First-principles data

Q: What does N12 give for Hg6Se4TeS (Cm)?
A: The heat of formation is -0.15 eV per atom.

Task: estimate the SCAN result for Ru2SrAs2 (I4/mmm) (remark: doubtful: it includes the strain energy of another functional's geometry).
Answer: heat of formation -0.80 eV per atom